Simulation summary

* 4H-SiC [P63mc], F on C's site, 4H polytype, hexagonal (h) C site, neutral, 1 unpaired electron, F relaxed off the site, 1e20 defects/cm³, averaged over directions: PBEsol (partly with r2SCAN force constants) + T-matrix and Boltzmann transport (remark: the same calculation in r2SCAN missed its lab check; leaves out scattering by the defect's spin or reorientation; may not be converged in the phonon mesh; from a small supercell, whose images affect the defect strongly; rough, as an atom is too loosely held to be harmonic) κ_ph at 300 K for a 20 nm phonon-boundary scattering length 23.1 W/mK, κ_ph at 300 K for a 100 nm phonon-boundary scattering length 44.1 W/mK, κ_ph at 300 K for a 1000 nm phonon-boundary scattering length 65.9 W/mK